MACE-MPA-0 (machine-learned potential) gives Ag6Al5GaO12 in P-31m a lowest zone-center optical phonon frequency (negative if imaginary) of 60.79 cm-1.

PET-MAD-S 1.6+D3(BJ) (machine-learned potential) predicts that AlBNP in #187 (-3% uniaxial strain along [11-20]) has an energy relative to the unstrained structure of 16.86 meV atom⁻¹ and a longitudinal stress in uniaxial tension (+) or compression (−) of -12.66 GPa.